crystal	case	theory	remark	min(a_pc, b_pc, c_pc) [Å]	intermediate edge length of the pseudocubic cell [Å]	longest pseudocubic axis [Å]
antipolar Hf0.5Zr0.5O2 (Pbca, No. 61) with 3.12% N occupancy of the anion positions and 1.56% of the O positions unoccupied to compensate	polar-phase (111) in-plane lattice, ε_∥ = 0%, this phase in its lowest-energy epitaxial orientation, single quasirandom Hf16Zr16O61N2 supercell	r2SCAN+rVV10	not checked against measurements	5.036	5.080	5.240